{"compound": "rocksalt LiBr (100)", "space_group": "Fm-3m", "system": "sites: 1", "method": "the study of adsorption in the RPA (on RPBE's orbitals and r2SCAN's structures)", "adsorption energy of H2O in the RPA [eV]": -0.51}